Q: What does DFT (PBEsol) give for ordered Ba0.5Sr0.25Ca0.25O (P2/m, No. 10) (applied [100]–[010] shear of +1.8%)?
A: The frequency of the lowest Γ-point optical mode (negative values denote imaginary frequencies) is 54.52 cm⁻¹, the relative permittivity ε_r (electronic contribution, averaged over directions) is 4.179 and the long-wavelength refractive index n_∞ averaged over polarisation directions is 2.044.

Task: estimate the PET-OMat-S (machine-learned potential) result for lithium phosphate (I-42m, No. 121).
Answer: frequency of the lowest Γ-point optical mode (negative values denote imaginary frequencies) 242.7 cm⁻¹

Q: What does DFT (r2SCAN) give for delafossite copper aluminum oxide (R-3m, No. 166) ([0001] axis strained uniaxially by +2%)?
A: The frequency of the lowest Γ-point optical mode (negative values denote imaginary frequencies) is 155.7 cm⁻¹, the directionally averaged lattice thermal conductivity κ_L at 300 K is 61.48 W/mK, the 300 K lattice thermal conductivity (LTC) transverse to the c axis is 56.63 W/mK, the c-axis κ_lat at 300 K is 71.19 W/mK and the orientation-averaged phonon thermal conductivity at 300 K for isotopically pure material is 62.25 W/mK.
Measurements on unstrained CuAlO2 (delafossite, R-3m) find a thermal conductivity of 3.5 W/(m K) (298 K, bulk material) and a thermal conductivity of 3.5 W/(m K) (298 K).

Task: estimate the hybrid DFT (HSE06) result for HfCu2Zn (P4/mmm).
Answer: frequency of the lowest Γ-point optical mode (negative values denote imaginary frequencies) 69.11 cm⁻¹